Calculated properties

| Crystal | Symmetry | Theory | Result |
|---|---|---|---|
| La2Ag3Ni | Pmm2 | r²SCAN | electronic DOS in a window of about ±0.2 eV centered on the Fermi energy 0.757 states/eV per atom |
| NpAsTe | P4/nmm | r²SCAN+SOC | magnetic moment per atom 1.1 μB per atom |
| Ta4Mo | I4/m | AM05 | electronic DOS in a window of about ±0.2 eV centered on the Fermi energy 1.040 states/eV per atom |
| Zr4CrN5 | R-3m | r²SCAN | volume per atom 11 A^3/atom |